Simulation summary

formula  space group  theory  result
tetragonal SnCeOS2  P4/nmm  r2SCAN  interband ε2 (0.5 eV) 19; interband ε2 (0.75 eV) 3.8; interband ε2 (1 eV) 1.7; interband ε2 (1.25 eV) 1.8; interband ε2 (1.5 eV) 1.9; interband ε2 (2 eV) 2.6
cubic Ir2Yb  Fd-3m  r2SCAN  interband ε2 (3 eV) 11; interband ε2 (5 eV) 6.4
CoPt5  Cmmm  r2SCAN  interband ε2 (3 eV) 13; interband ε2 (5 eV) 5.1
cubic Pd7Co  Fm-3m  r2SCAN  interband ε2 (0.5 eV) 74; interband ε2 (0.75 eV) 48; interband ε2 (1 eV) 43; interband ε2 (1.25 eV) 34; interband ε2 (1.5 eV) 27; interband ε2 (2 eV) 18
LaSbSe  P4/nmm  r2SCAN+rVV10  interband ε2 (0.75 eV) 0.35
Heusler MnCo2Ge  -  r2SCAN  interband ε2 (2 eV) 9.9